Simulation summary

Zr<sub>3</sub>RuZn<sub>2</sub> (P4/mmm) by PBEsol -> bulk modulus 139 GPa
Cu<sub>2</sub>TlAlS<sub>3</sub>Se (P1) by PBEsol -> bulk modulus 73 GPa
Ta<sub>4</sub>Mo (C2/m) by PBEsol -> bulk modulus 220 GPa
ordered AlP<sub>0.75</sub>As<sub>0.25</sub> (Amm2) by PET-OMat-S (machine-learned potential) -> bulk modulus 79 GPa
Hg<sub>2</sub>Cu<sub>3</sub>S<sub>3</sub>Te<sub>2</sub> (R3m) by MACE-MPA-0 (machine-learned potential) -> bulk modulus 49 GPa
TiCuIn (P63/mmc) by PBEsol -> bulk modulus 121 GPa
K<sub>2</sub>NaBi (F-43m) by PET-OMat-S (machine-learned potential) -> bulk modulus 13 GPa
CsScBiH (P3m1) by PBEsol -> bulk modulus 19 GPa